{"formula": "monoclinic HfO2", "sg": "P21/c", "case": "W–Sr complex (W_Hf–Sr_Hf), charge -1, spin 1/2, about C1 symmetry, nucleus: O with 1 W at 1.91 Å, 1 Hf at 2.07 Å and 1 Sr at 2.46 Å, 1.91 Å from the atom with the most spin", "xc": "r2SCAN on HSE06 geometries", "spin-up minus spin-down electron count in the atom's Voronoi cell [electrons]": 0.068}
{"formula": "beta-SiC", "case": "antisite Si on the C sublattice (Si_C), 3C polytype, charge +1, spin 1/2, about Cs symmetry, nucleus: Si with 4 Si at 2.16 to 2.24 Å, part of the defect and with the most spin", "xc": "r2SCAN on HSE06 geometries", "spin-up minus spin-down electron count in the atom's Voronoi cell [electrons]": 0.220}
{"formula": "α-Al2O3", "sg": "R-3c", "case": "Mg on Al's site next to Zn on Al's site, charge -1, spin 1/2, about C1 symmetry, nucleus: O with 3 Al at 1.82 to 1.96 Å and 1 Mg at 2.09 Å, 2.73 Å from the atom with the most spin", "xc": "r2SCAN on HSE06 geometries", "remark": "HSE06, which gave the structure, may spread the hole too far", "spin-up minus spin-down electron count in the atom's Voronoi cell [electrons]": 0.068}
{"formula": "cubic Y2O3", "sg": "Ia-3", "case": "F on O's site next to Zr on Y's site, charge -1, spin 1/2, on the Y site with 6 O at a mean 2.28 Å, about C1 symmetry, nucleus: Y with 6 O at 2.24 to 2.38 Å, 3.71 Å from the atom with the most spin", "xc": "PBEsol on HSE06 geometries", "spin-up minus spin-down electron count in the atom's Voronoi cell [electrons]": 0.125}
{"formula": "ordered Hf0.5Zr0.5O2", "sg": "Pc", "case": "H–Ti complex (H_i–Ti_Hf), polar orthorhombic phase, Hf and Zr in alternate (001) planes, charge 0, spin 1/2, about C1 symmetry, nucleus: Hf with 7 O at 2.02 to 2.26 Å, 3.99 Å from the atom with the most spin", "xc": "DFT-HSE06", "spin-up minus spin-down electron count in the atom's Voronoi cell [electrons]": 0.001, "d-orbital spin population in the atom's PAW sphere [electrons]": 0.001}
{"formula": "monoclinic ZrO2", "sg": "P21/c", "case": "Cl on O's site next to Hf on Zr's site, charge 0, spin 1/2, on the O site with 3 Zr at a mean 2.09 Å, about C1 symmetry, nucleus: Zr with 7 O at 2.03 to 2.32 Å, 4.02 Å from the atom with the most spin", "xc": "DD-PBE0 on HSE06 geometries", "spin-up minus spin-down electron count in the atom's Voronoi cell [electrons]": 0.024}
{"formula": "α-quartz SiO2", "sg": "P3221", "case": "Ga on Si's site next to Sn on Si's site, charge 0, spin 1/2, about C1 symmetry, nucleus: Si with 4 O at 1.60 to 1.62 Å, 4.68 Å from the atom with the most spin", "xc": "PBEsol on HSE06 geometries", "spin-up minus spin-down electron count in the atom's Voronoi cell [electrons]": 0.000}
{"formula": "sinoite (Si2N2O)", "case": "P–C complex (P_Si–C_N), charge +1, spin 1/2, about C1 symmetry, nucleus: P with 1 O at 1.56 Å, 2 N at 1.63 to 1.65 Å and 1 C at 1.73 Å, part of the defect, 1.73 Å from the atom with the most spin", "xc": "DFT-HSE06", "spin-up minus spin-down electron count in the atom's Voronoi cell [electrons]": 0.018, "s-projected spin magnetization within the atom's PAW sphere [electrons]": -0.004, "site-projected net spin of p character (PAW sphere) [electrons]": -0.008, "d-orbital spin population in the atom's PAW sphere [electrons]": 0.014}
{"formula": "beta-Si3N4", "case": "Re incorporated on the Si sublattice (Re_Si), charge +2, spin 1/2, about Cs symmetry, nucleus: Si with 4 N at 1.71 to 1.79 Å, 3.17 Å from the atom with the most spin", "xc": "PBEsol on HSE06 geometries", "spin-up minus spin-down electron count in the atom's Voronoi cell [electrons]": 0.008}
{"formula": "Si-I", "case": "Be in an interstitial position (Be_i), charge +1, spin 1/2, about D3d symmetry, nucleus: Si with 4 Si at 2.35 to 2.36 Å, 5.25 Å from the atom with the most spin, mean of 6 alike", "xc": "r2SCAN on HSE06 geometries", "spin-up minus spin-down electron count in the atom's Voronoi cell [electrons]": 0.005}
{"formula": "zincblende GaAs", "case": "Sn–N complex (Sn_Ga–N_As), charge 0, spin 1/2, about C3v symmetry, nucleus: Sn with 1 N at 2.37 Å and 3 As at 2.67 to 2.68 Å, part of the defect, 2.37 Å from the atom with the most spin", "xc": "r2SCAN on HSE06 geometries", "remark": "a mean over unlike nuclei or directions", "spin-up minus spin-down electron count in the atom's Voronoi cell [electrons]": 0.189}
{"formula": "hexagonal La2O3", "case": "Ge–Ge complex (Ge_La–Ge_La), charge +1, spin 1/2, about C1 symmetry, nucleus: La with 7 O at 2.31 to 3.03 Å, 4.89 Å from the atom with the most spin", "xc": "r2SCAN on HSE06 geometries", "remark": "this charge is never the stable one", "spin-up minus spin-down electron count in the atom's Voronoi cell [electrons]": 0.005}
{"formula": "zincblende GaP", "case": "Os incorporated on the Ga sublattice (Os_Ga), charge 0, spin 1/2, about C3v symmetry, nucleus: Ga with 4 P at 2.36 Å, 7.78 Å from the atom with the most spin, mean of 3 alike", "xc": "DD-PBE0 on HSE06 geometries", "spin-up minus spin-down electron count in the atom's Voronoi cell [electrons]": 0.005}
{"formula": "tetragonal rutile SnO2", "case": "Ni incorporated on the Sn sublattice (Ni_Sn), charge -2, spin 1, about D2h symmetry, nucleus: Sn with 6 O at 2.01 to 2.10 Å, 3.14 Å from the atom with the most spin, mean of 2 alike", "xc": "DFT-HSE06", "spin-up minus spin-down electron count in the atom's Voronoi cell [electrons]": 0.001, "s-projected spin magnetization within the atom's PAW sphere [electrons]": -0.001, "site-projected net spin of p character (PAW sphere) [electrons]": 0.001}
{"formula": "wurtzite AlN", "case": "Ir incorporated on the Al sublattice (Ir_Al), charge 0, spin 1, about C3v symmetry, nucleus: Ir with 4 N at 2.06 to 2.07 Å, part of the defect and with the most spin", "xc": "r2SCAN on HSE06 geometries", "spin-up minus spin-down electron count in the atom's Voronoi cell [electrons]": 1.186}
{"formula": "beta-Ga2O3", "sg": "C2/m", "case": "Ti on Ga's site next to Zn on Ga's site, charge +1, spin 1/2, on the Ga site with 4 O at a mean 1.84 Å and the Ga site with 6 O at a mean 2.00 Å, about C1 symmetry, nucleus: Ti with 6 O at 1.81 to 2.14 Å, part of the defect, 4.65 Å from the atom with the most spin", "xc": "r2SCAN on HSE06 geometries", "spin-up minus spin-down electron count in the atom's Voronoi cell [electrons]": -0.001}
{"formula": "diamond-cubic Ge", "sg": "Fd-3m", "case": "Nb on Ge's site, at the measured lattice, charge -1, spin 1, about Td symmetry, nucleus: Ge with 3 Ge at 2.44 Å and 1 Nb at 2.53 Å, 2.53 Å from the atom with the most spin, mean of 4 alike", "xc": "DD-PBE0 on HSE06 geometries", "spin-up minus spin-down electron count in the atom's Voronoi cell [electrons]": 0.041}
{"formula": "zircon-type ZrSiO4", "case": "vacancy–La complex (V_O–La_Zr), charge -2, spin 1/2, about Cs symmetry, nucleus: Si with 3 O at 1.69 to 1.72 Å, 3.03 Å from the atom with the most spin", "xc": "DFT-HSE06", "spin-up minus spin-down electron count in the atom's Voronoi cell [electrons]": 0.100, "s-projected spin magnetization within the atom's PAW sphere [electrons]": 0.013, "site-projected net spin of p character (PAW sphere) [electrons]": 0.008, "d-orbital spin population in the atom's PAW sphere [electrons]": 0.010}
{"formula": "ZB InP", "case": "Cd–C complex (Cd_In–C_P), charge -1, spin 1/2, about C3v symmetry, nucleus: In with 4 P at 2.56 to 2.57 Å, 6.24 Å from the atom with the most spin, mean of 3 alike", "xc": "r2SCAN on HSE06 geometries", "spin-up minus spin-down electron count in the atom's Voronoi cell [electrons]": 0.004}
{"formula": "zircon-type HfSiO4", "case": "Cu incorporated on the Hf sublattice (Cu_Hf), charge 0, spin 3/2, about Cs symmetry, nucleus: Si with 4 O at 1.57 to 1.67 Å, 3.49 Å from the atom with the most spin", "xc": "DFT-HSE06", "remark": "a lower, rearranged state exists; the ground state is unsure", "spin-up minus spin-down electron count in the atom's Voronoi cell [electrons]": -0.015, "s-projected spin magnetization within the atom's PAW sphere [electrons]": -0.003, "site-projected net spin of p character (PAW sphere) [electrons]": -0.010, "d-orbital spin population in the atom's PAW sphere [electrons]": -0.005}
{"formula": "tetragonal SrTiO3", "case": "Mo incorporated on the Ti sublattice (Mo_Ti), charge +1, spin 1/2, about C1 symmetry, nucleus: Mo with 6 O at 1.86 to 2.02 Å, part of the defect and with the most spin", "xc": "r2SCAN on HSE06 geometries", "remark": "some of the distortion may be the host's own", "spin-up minus spin-down electron count in the atom's Voronoi cell [electrons]": 0.613}
{"formula": "hexagonal GaN", "case": "Si–Mn complex (Si_Ga–Mn_Ga), charge +1, spin 2, about Cs symmetry, nucleus: Si with 4 N at 1.75 to 1.79 Å, part of the defect, 3.2 Å from the atom with the most spin", "xc": "DFT-HSE06", "spin-up minus spin-down electron count in the atom's Voronoi cell [electrons]": 0.009, "s-projected spin magnetization within the atom's PAW sphere [electrons]": 0.001, "site-projected net spin of p character (PAW sphere) [electrons]": 0.002, "d-orbital spin population in the atom's PAW sphere [electrons]": 0.002}
{"formula": "rutile (TiO2)", "case": "Mn incorporated on the Ti sublattice (Mn_Ti), charge 0, spin 3/2, about D2h symmetry, nucleus: Ti with 6 O at 1.92 to 2.00 Å, 3.56 Å from the atom with the most spin, mean of 4 alike", "xc": "DD-PBE0 on HSE06 geometries", "spin-up minus spin-down electron count in the atom's Voronoi cell [electrons]": 0.006}